With r²SCAN on r²SCAN+rVV10 geometries, we obtain for an O atom (bonded to C and Hf; one of 3 alike) of intact adsorbed Hf(OMe)4 on amorphous SiO2 with 4.1 Si-CH3 per nm² (coverage 0.69 per nm²) (remark: one small patch, and a learned potential made the glass) a Bader charge of O (ground state) of -1.23 e, a Bader charge of O (with the core hole, counting its charge) of -0.70 e, an adsorbate's gain of Bader electrons with the core hole (which overstates the charge transfer) of 0.10 and a range of the initial-state O 1s shifts over the like atoms (highest less lowest) of 0.28 eV.
Calculations on the gas-phase DI channel e⁻ + WHF → 2e⁻ + WF⁺ + H with CCSD(T)//ωB97X-D3(BJ) (remark: not checked against measurements) yield a thermochemical threshold energy at 0 K of 11.06 eV.
With r2SCAN meta-GGA, we obtain for an O atom (bonded to 1 In and 2 Ga; 2.94 Å from the defect) at an O vacancy (charge 0; the missing O was bonded to 1 In and 2 Ga; nearest metals Ga at 1.3 Å, Ga at 1.6 Å, In at 2.2 Å, In at 3.4 Å and Ga at 3.4 Å) in amorphous InGaZnO_x (In/Ga/Zn molar ratio 1/4/1) (remark: such values missed their lab check; a learned potential made the glass) a quadrupole coupling C_Q of ¹⁷O of 4.34 MHz and a field-gradient asymmetry η of 0.17.
Calculations on indium at a substitutional silicon site at the extrinsic stacking fault on the (111) plane in Si [Fd3̄m] (defect charge of -1) with HSE06 on r²SCAN geometries (VASP) (remark: not checked against measurements) yield a segregation energy (on the site nearest the fault plane, negative if bound) of -0.028 eV and a segregation energy (on the lowest site near the fault, negative if bound) of -0.069 eV.
With ωB97M-V//ωB97X-D3(BJ), we obtain for the dissociation of rearranged GeI₄⁺ into GeI₃ and I⁺ in the gas phase (remark: not checked against measurements) a dissociation energy at 0 K of 3.38 eV.
With scalar-relativistic r²SCAN, we obtain for an isolated F⁰–Sb⁰ atom pair (lowest-lying state found, central collision (b = 0), energy in the centre-of-mass frame) (remark: not checked against measurements) a distance of closest approach (at 1000 eV) of 0.4855 Å and a distance of closest approach (at 3000 eV) of 0.3171 Å.
Calculations on an isolated slab with 6 metal-atom layers built from bulk antipolar Pbca ZrO₂ in the (010) orientation (Miller indices referred to a 10.1 × 5.3 × 5.1 Å cell, under -1.5% biaxial strain, clean surfaces) with one-shot HSE06 on r²SCAN+rVV10 orbitals and geometries (remark: not checked against measurements; the k-mesh can miss a band edge) yield an ionisation energy (mean of both faces) of 8.38 eV, an electron affinity (mean of both faces) of 3.37 eV and a computed band gap (counting any surface states) of 5.01 eV.
With r2SCAN meta-GGA, we obtain for Si DB with Si_2O backbonding near the SiO₂/Si(001) interface (1.2 Å into the Si from interface 1, total charge 0, reaction: Si• + H2S → Si-SH + H) (remark: one path at one site in one model; the bonds that change differ from those named; the released atom ends up bonded, not free; not checked against measurements) a reverse barrier of 1.04 eV.